Within MACE-MPA-0 (machine-learned potential), the neutral hydrogen interstitial in trigonal ordered Cd$_{0.5}$Hg$_{0.5}$Te (No. 156) (36-atom simulation cell, with respect to the elemental phases) is found to have a formation energy E$_f$ of 0.93 eV.

A neutral silicon-on-germanium antisite in orthorhombic ordered Sn$_{0.25}$Ge$_{0.125}$Si$_{0.625}$ (No. 25) (32-atom simulation cell, with respect to the elemental phases) was studied in MACE-MPA-0 (machine-learned potential), where its formation energy E$_f$ equals 0.01 eV.

A neutral Sb vacancy (next to 6 Te) in a sheet of Sb2SeTe2 (35-atom cell, from the pure elements) was studied in PBEsol, where its formation energy E$_f$ equals 1.89 eV.

A neutral zirconium interstitial in tetragonal ZrO$_2$ (No. 137) (24-site supercell, μ_O at the O-rich limit) was studied in PBEsol, where its formation energy E$_f$ equals 13.17 eV.